Computed values

Task: estimate the r2SCAN+rVV10 result for TlCaPuBr6 (space group P-31c).
Answer: magnetic moment per atom 0.56 μ_B/atom

Task: estimate the r2SCAN result for Bi2AlZr3Hf3 (space group P-62m) (remark: metallic, and in good metals electrons carry most of the heat).
Answer: bulk/shear modulus ratio 1.84, longitudinal sound velocity 4.27 km s⁻¹, shear-wave speed c_s 2.40 km s⁻¹, average elastic wave velocity v_m 2.67 km s⁻¹, Θ_D 281 K and minimum lattice thermal conductivity 0.63 W m⁻¹ K⁻¹

Task: estimate the r2SCAN result for AgAu6Al2 (space group Amm2).
Answer: volume per atom 18.3 Å³ per atom

Q: What does r2SCAN give for W2Ce3N6 (space group I4/mmm)?
A: The enthalpy of formation is -1.31 eV atom⁻¹.

Task: estimate the r2SCAN result for ZnRhRuZr (space group Pmmm).
Answer: average Zr Bader charge 1.62 e, average Ru Bader charge -0.85 e, average Rh Bader charge -0.96 e and average Zn Bader charge 0.19 e

Q: What does r2SCAN+rVV10 give for Eu2OI2 (space group Ibam)?
A: The site-projected magnetic moment of Eu is 6.66 μB and the site-projected magnetic moment of O is -0.08 μB.

Task: estimate the HSE06 result for BaRuB2O6 (space group R-3).
Answer: computed minimum direct band gap 2.10 eV

Task: estimate the r2SCAN+rVV10 result for SnGa4Ba4Se12 (space group P-42_1c).
Answer: number of electrons in occupied 5p states per Ba atom 6.0, centre of gravity of the occupied Ba 5p states with respect to the top of the valence band -12.32 eV, number of electrons in occupied 4s states per Ga atom 1.0, centre of gravity of the occupied Ga 4s states with respect to the top of the valence band -7.10 eV, number of electrons in occupied 4p states per Ga atom 1.8 and number of electrons in occupied 5s states per Sn atom 1.3

Task: estimate the r2SCAN+U result for RuNiBa2O6 (space group R-3m).
Answer: Fermi-level density of states 0.64 per eV per atom

Q: What does r2SCAN give for PtNi2Si (space group I4/mcm)?
A: The N(E_F) including spin-orbit coupling is 0.26 per eV per atom and the atomization energy per atom with SOC is 5.21 eV atom⁻¹.

Q: What does r2SCAN give for AuCuPd2 (space group R-3m)?
A: The L* is 84, the CIELAB red-green coordinate a* is 0.00, the yellowness (b*) is 5 and the CIELAB chroma C* is 5.

In experiments on Sn2P2Se6 (P21/c), the band gap is 1.73 eV (single crystal).
Q: What does HSE06 give for tin hexaselenohypodiphosphate (space group P2_1/c)?
A: The computed bandgap energy is 1.71 eV.